With r²SCAN+U, we obtain for CuNiO2 (C2/m) a transport spin polarization for the optimal current direction of 3 %, a largest altermagnetic band splitting of 0.07 eV, an average AM spin splitting of 0.024 eV and an altermagnetic (AM) stabilisation energy ΔE = min(E_non-AM) − min(E_AM) of 1.9 meV per magnetic atom.
Calculations on Be2Cu3O5 (Pmmm) with r²SCAN+U (remark: not an altermagnet) yield a transport spin polarization for the optimal current direction of 0.00 %, a largest altermagnetic band splitting of 0.00 eV and an average AM spin splitting of 0.000 eV.
With r²SCAN+U, we obtain for Cu3Mo2O10 (P21/c) (remark: not an altermagnet, but too close in energy to one to be ranked) a transport spin polarization for the optimal current direction of 0.00 %, a largest altermagnetic band splitting of 0.00 eV and an average AM spin splitting of 0.000 eV.
With r²SCAN+U, we obtain for O4TiV (C2221) (remark: not an altermagnet) a transport spin polarization for the optimal current direction of 0.00 %, a largest altermagnetic band splitting of 0.00 eV and an average AM spin splitting of 0.000 eV.
With r2SCAN, we obtain for SrMn2ScAsO3 (I4mm) (remark: not an altermagnet) a transport spin polarization for the optimal current direction of 0.00 %, a largest altermagnetic band splitting of 0.00 eV and an average AM spin splitting of 0.000 eV.
Calculations on Co2O7Rb6 (P21/c) with r2SCAN yield a transport spin polarization for the optimal current direction of 0.00 %, a largest altermagnetic band splitting of 0.00 eV, an average AM spin splitting of 0.000 eV and an altermagnetic (AM) stabilisation energy ΔE = min(E_non-AM) − min(E_AM) of -171.5 meV per magnetic atom.
With r²SCAN+U, we obtain for F6FeMn (P-3) (remark: not an altermagnet) a transport spin polarization for the optimal current direction of 0.00 %, a largest altermagnetic band splitting of 0.00 eV and an average AM spin splitting of 0.000 eV.
With r2SCAN, we obtain for MgMnPd2 (Pmma) a transport spin polarization for the optimal current direction of 19 %, a largest altermagnetic band splitting of 1.06 eV, an average AM spin splitting of 0.137 eV and an altermagnetic (AM) stabilisation energy ΔE = min(E_non-AM) − min(E_AM) of 19.4 meV per magnetic atom.